r2SCAN with HSE06's shift predicts that a-Al13.9Si11.8Hf10O64.3 (remark: a learned potential made the glass) has a calculated Tauc gap of 5.95 eV and a refractive index at 633 nm of 1.713.

r2SCAN+rVV10 gives amorphous Si65Ba23Na12 oxide (remark: a learned potential made the glass) a density of 3.208 g/cm³, a Young's modulus of 48.2 GPa, a mean coordination of the cations of 4.87, a mean bond length of 2.120 Å and a formation energy of -3.01 eV/atom.